Simulation summary

crystal	case	theory	remark	result
a-InGaZnO4 cooled at a rate of 270 × 10¹² K/s	O atom (bonded to 2 In, 1 Ga and 1 Zn; 3.44 Å from the defect) at interstitial H (charge -1; as a hydroxyl; nearest metals Zn at 2.3 Å, In at 2.5 Å, In at 2.6 Å, In at 2.7 Å and In at 2.9 Å)	DFT (r2SCAN)	not checked against measurements; a learned potential made the glass; metals trap two of the electrons, and in HSE06 such forms are almost never as stable as charge +1; without the cell's charged background, about 0.2 eV higher per unit of positive charge; with the core hole its sign may differ	initial-state O 1s core-level binding energy shift relative to the O average in the defect-free film -0.55 eV; initial-state O 1s core-level binding energy shift relative to the same atom in the defect-free structure 0.01 eV
amorphous indium zinc oxide with an atomic In:Zn ratio of 2:1	O atom (bonded to 3 In and 2 Zn; 3.88 Å from the defect) at interstitial H (charge -1; as a hydroxyl; nearest metals In at 2.5 Å, In at 2.8 Å, In at 2.8 Å, In at 3.1 Å and In at 3.4 Å)	DFT (r2SCAN)	not checked against measurements; a learned potential made the glass; metals trap two of the electrons, and in HSE06 such forms are almost never as stable as charge +1; includes a lasting rearrangement of the glass; without the cell's charged background, about 0.2 eV higher per unit of positive charge; with the core hole its sign may differ	initial-state O 1s core-level binding energy shift relative to the O average in the defect-free film 0.22 eV; initial-state O 1s core-level binding energy shift relative to the same atom in the defect-free structure 0.47 eV
amorphous In-Ga-Zn-O (In:Ga:Zn = 4:1:1)	O atom (bonded to 3 In and 1 Zn; 2.82 Å from the defect) at an O vacancy holding two H (charge 0; as two H on metals; the missing O was bonded to 2 In, 1 Ga and 1 Zn; nearest metals Ga at 2.0 Å, In at 2.4 Å, Zn at 2.4 Å, In at 2.5 Å and In at 3.2 Å)	DFT (r2SCAN)	not checked against measurements; a learned potential made the glass; with the core hole its sign may differ	initial-state O 1s core-level binding energy shift relative to the O average in the defect-free film 0.25 eV; initial-state O 1s core-level binding energy shift relative to the same atom in the defect-free structure 0.09 eV
amorphous gallium zinc oxide with an atomic Ga:Zn ratio of 2:1	O atom (bonded to 3 Ga; 3.06 Å from the defect) at an O vacancy holding two H (charge +2; as one H on metal and a hydroxyl; the missing O was bonded to 3 Ga; nearest metals Ga at 1.6 Å, Ga at 2.0 Å, Ga at 2.3 Å, Zn at 3.1 Å and Ga at 3.2 Å)	DFT (r2SCAN)	not checked against measurements; a learned potential made the glass; without the cell's charged background, about 0.2 eV higher per unit of positive charge; with the core hole its sign may differ	initial-state O 1s core-level binding energy shift relative to the O average in the defect-free film 0.64 eV; initial-state O 1s core-level binding energy shift relative to the same atom in the defect-free structure 0.21 eV
amorphous In-Zn oxide (In:Zn = 1:1)	O atom (bonded to 4 In; 3.81 Å from the defect) at an O vacancy holding one H (charge +1; as H on metal; the missing O was bonded to 3 In and 1 Zn; nearest metals Zn at 2.0 Å, In at 2.2 Å, In at 2.2 Å, In at 2.7 Å and Zn at 3.3 Å)	DFT (r2SCAN)	not checked against measurements; a learned potential made the glass; without the cell's charged background, about 0.2 eV higher per unit of positive charge; with the core hole its sign may differ	initial-state O 1s core-level binding energy shift relative to the O average in the defect-free film -0.04 eV; initial-state O 1s core-level binding energy shift relative to the same atom in the defect-free structure 0.12 eV
amorphous In-Ga-Zn oxide (In:Ga:Zn = 4:2:3)	O atom (bonded to 2 In and 1 Ga; 2.53 Å from the defect) at interstitial H (charge -1; as H on metal; nearest metals In at 1.8 Å, In at 2.2 Å, Zn at 2.4 Å, In at 2.5 Å and In at 3.1 Å)	DFT (r2SCAN)	not checked against measurements; a learned potential made the glass; usually not the lowest form at this charge; without the cell's charged background, about 0.2 eV higher per unit of positive charge; with the core hole its sign may differ	initial-state O 1s core-level binding energy shift relative to the O average in the defect-free film -0.19 eV; initial-state O 1s core-level binding energy shift relative to the same atom in the defect-free structure -0.51 eV
amorphous In-Zn oxide (In:Zn = 1:5)	O atom (bonded to 3 In; 3.13 Å from the defect) at interstitial H (charge -1; as a hydroxyl; nearest metals Zn at 2.4 Å, Zn at 2.5 Å, In at 2.6 Å, Zn at 2.7 Å and In at 2.9 Å)	DFT (r2SCAN)	not checked against measurements; a learned potential made the glass; it may ionize in a larger cell; metals trap two of the electrons, and in HSE06 such forms are almost never as stable as charge +1; without the cell's charged background, about 0.2 eV higher per unit of positive charge; with the core hole its sign may differ	initial-state O 1s core-level binding energy shift relative to the O average in the defect-free film 0.23 eV; initial-state O 1s core-level binding energy shift relative to the same atom in the defect-free structure -0.09 eV
amorphous In-Ga-Zn-O (In:Ga:Zn = 1:3:6)	O atom (bonded to 1 In, 1 Ga and 1 Zn; 3.23 Å from the defect) at an O vacancy (charge +2; the missing O was bonded to 4 Zn; nearest metals Zn at 2.2 Å, Zn at 2.3 Å, Zn at 2.5 Å, Zn at 2.6 Å and Zn at 2.7 Å)	DFT (r2SCAN)	not checked against measurements; a learned potential made the glass; without the cell's charged background, about 0.2 eV higher per unit of positive charge; with the core hole its sign may differ	initial-state O 1s core-level binding energy shift relative to the O average in the defect-free film -0.10 eV; initial-state O 1s core-level binding energy shift relative to the same atom in the defect-free structure 0.15 eV
amorphous Al2O3 on β-Ga2O3(-201)	model's only O atom bonded to two Al and two Ga in the β-Ga2O3 in a stack	PBEsol on HSE06 geometries	atoms' shifts narrowly missed their lab check; one small model of the interface; the glass has partly ordered	initial-state O 1s binding-energy shift (relative to the mean line inside the β-Ga2O3) -0.20 eV
amorphous In-Ga-Zn oxide (In:Ga:Zn = 1:1:2)	O atom (bonded to 2 In and 2 Zn; 3.26 Å from the defect) at interstitial H (charge -1; as H on metal; nearest metals Ga at 1.6 Å, Zn at 1.9 Å, Zn at 2.3 Å, In at 3.0 Å and Zn at 3.2 Å)	DFT (r2SCAN)	not checked against measurements; a learned potential made the glass; usually not the lowest form at this charge; includes a lasting rearrangement of the glass; without the cell's charged background, about 0.2 eV higher per unit of positive charge; with the core hole its sign may differ	initial-state O 1s core-level binding energy shift relative to the O average in the defect-free film 0.32 eV; initial-state O 1s core-level binding energy shift relative to the same atom in the defect-free structure 0.03 eV
amorphous In-Ga-Zn-O (In:Ga:Zn = 5:1:6)	O atom (bonded to 1 In and 3 Zn; 3.71 Å from the defect) at an O vacancy (charge 0; the missing O was bonded to 3 In; nearest metals In at 1.3 Å, In at 2.2 Å, In at 3.0 Å, Zn at 3.3 Å and In at 3.3 Å)	DFT (r2SCAN)	not checked against measurements; a learned potential made the glass; includes a lasting rearrangement of the glass; with the core hole its sign may differ	initial-state O 1s core-level binding energy shift relative to the O average in the defect-free film 0.42 eV; initial-state O 1s core-level binding energy shift relative to the same atom in the defect-free structure -0.08 eV
amorphous indium gallium oxide with an atomic In:Ga ratio of 3:1	O atom (bonded to 4 In; 3.56 Å from the defect) at interstitial H (charge -1; as a hydroxyl; nearest metals In at 2.7 Å, In at 2.7 Å, In at 2.7 Å, In at 2.8 Å and In at 2.9 Å)	DFT (r2SCAN)	not checked against measurements; a learned potential made the glass; it may ionize in a larger cell; metals trap two of the electrons, and in HSE06 such forms are almost never as stable as charge +1; without the cell's charged background, about 0.2 eV higher per unit of positive charge; with the core hole its sign may differ	initial-state O 1s core-level binding energy shift relative to the O average in the defect-free film -0.09 eV; initial-state O 1s core-level binding energy shift relative to the same atom in the defect-free structure 0.13 eV
amorphous In-Ga-Zn oxide (In:Ga:Zn = 2:1:1)	O atom (bonded to 1 In, 1 Ga and 1 Zn; 3.78 Å from the defect) at interstitial H (charge +1; as a hydroxyl; nearest metals In at 2.4 Å, In at 2.5 Å, Ga at 2.6 Å, In at 2.8 Å and In at 3.0 Å)	DFT (r2SCAN)	not checked against measurements; a learned potential made the glass; without the cell's charged background, about 0.2 eV higher per unit of positive charge; with the core hole its sign may differ	initial-state O 1s core-level binding energy shift relative to the O average in the defect-free film -0.06 eV; initial-state O 1s core-level binding energy shift relative to the same atom in the defect-free structure 0.42 eV
amorphous Ga-Zn oxide (Ga:Zn = 1:2)	O atom (bonded to 3 Ga; 3.01 Å from the defect) at interstitial H (charge +1; as a hydroxyl; nearest metals Zn at 2.5 Å, Zn at 2.5 Å, Zn at 2.5 Å, Zn at 2.9 Å and Ga at 2.9 Å)	DFT (r2SCAN)	not checked against measurements; a learned potential made the glass; without the cell's charged background, about 0.2 eV higher per unit of positive charge; with the core hole its sign may differ	initial-state O 1s core-level binding energy shift relative to the O average in the defect-free film 0.45 eV; initial-state O 1s core-level binding energy shift relative to the same atom in the defect-free structure 0.02 eV
amorphous In-Ga-Zn-O (In:Ga:Zn = 2:2:1)	O atom (bonded to 2 In and 1 Ga; to 2 In and 2 Ga without the defect; 2.96 Å from the defect) at interstitial H (charge +1; as a hydroxyl; nearest metals In at 2.4 Å, In at 2.6 Å, Ga at 2.7 Å, In at 3.1 Å and In at 3.3 Å)	DFT (r2SCAN)	not checked against measurements; a learned potential made the glass; includes a lasting rearrangement of the glass; without the cell's charged background, about 0.2 eV higher per unit of positive charge; with the core hole its sign may differ	initial-state O 1s core-level binding energy shift relative to the O average in the defect-free film -0.21 eV; initial-state O 1s core-level binding energy shift relative to the same atom in the defect-free structure -0.37 eV
amorphous In-Ga-Zn oxide (In:Ga:Zn = 5:1:3)	O atom (bonded to 2 In and 1 Zn; 3.38 Å from the defect) at interstitial H (charge -1; as a hydroxyl; nearest metals In at 2.5 Å, In at 2.6 Å, In at 2.6 Å, In at 2.7 Å and Zn at 3.4 Å)	DFT (r2SCAN)	not checked against measurements; a learned potential made the glass; it may ionize in a larger cell; metals trap two of the electrons, and in HSE06 such forms are almost never as stable as charge +1; includes a lasting rearrangement of the glass; without the cell's charged background, about 0.2 eV higher per unit of positive charge; with the core hole its sign may differ	initial-state O 1s core-level binding energy shift relative to the O average in the defect-free film -0.32 eV; initial-state O 1s core-level binding energy shift relative to the same atom in the defect-free structure 0.53 eV